Calculated properties

rev-vdW-DF2 predicts that MoI₄ on the Si-terminated (110) surface of Mo₃Si precovered with 5.9 I/nm² (periodic surface cell of 1.35 square nanometres) has a largest Mo-I bond length inside the adsorbate of 2.59 Å.